Computed values

Calculations on Cs6OPo2 [P-3m1] with r2SCAN+D3(BJ)-ATM yield an electron effective mass m* of 0.30 mₑ.